Computed values

Calculations on HoNiCuSi2 (P4/nmm, no. 129) with DFT-r2SCAN yield a V/N of 15 Å3/atom.

With r2SCAN+rVV10, we obtain for La2Ni2Cd (010) (Cmmm, no. 65) (no spin) a surface energy per unit area of 1.0 J m⁻².

Measurements on LaPt (Cmcm) find a formation enthalpy of -199 kJ/mol (298 K, high temperature calorimetry). Calculations on LaPt (P-6m2, no. 187) with r2SCAN+rVV10 yield a heat of formation of -1.0 eV atom⁻¹.

With DFT-r2SCAN, we obtain for EuRh2As2 (001) (I4/mmm, no. 139) a dissociative adsorption barrier of gas-phase H2 (r2SCAN) of 0.72 eV, a r2SCAN dissociative adsorption energy of H2 (adjacent fragments) of -0.39 eV and an ETS(H2 dissociation, r²SCAN) of 0.72 eV.

Calculations on Hf3Si5 on Si, 1/3 Al in plane 2, doped to 3 × 10²⁰ cm⁻³ with DFT-PBEsol yield a work of separation of 2.62 J m⁻².

Calculations on Y2NiCu (110) (Pm-3m, no. 221) (no spin) with DFT-r2SCAN yield a surface energy per unit area of 1.1 J m⁻².

Calculations on the (0001) surface of Li3YSb2 (P-3m1) with r2SCAN+rVV10 yield a surface energy per unit area of 0.6 J m⁻².

Calculations on Sr2AgO2At (R-3m, no. 166) with DFT-r2SCAN yield a calculated bandgap energy of 2.3 eV.

Calculations on Pb2BrF3 (P-3m1, no. 164) with r2SCAN+rVV10 yield a crystallographic density Dx of 8.08 g/cm³, a decomposition energy ΔEd (compound minus competing phases) of 37 meV per atom and a cohesive energy of 3.90 eV atom⁻¹.

Calculations on H|Ge1Si1|Cl at −1% strain with 20×10¹² holes per cm² with Quantum ESPRESSO (PBE, charged gate) yield a Stark shift of the band gap of 17 meV and a gate-stack CET of 1.67 nm.

Calculations on RhPt2Zn (P2/m) with DFT-r2SCAN (remark: the magnetic order is undecided) yield a maximum local moment m_max of 0.31 μ_B, a saturation magnetic polarisation Js of 0.08 T, a Fermi-level spin polarization magnitude of 3 % and a ferromagnetic stabilization energy relative to the lowest competing magnetic order of 0.1 meV per magnetic atom.

Calculations on MoB2P4 (P63/mmc) with DFT-r2SCAN yield a modulus of rigidity (G) of 133 GPa and a Young's modulus E of 313 GPa.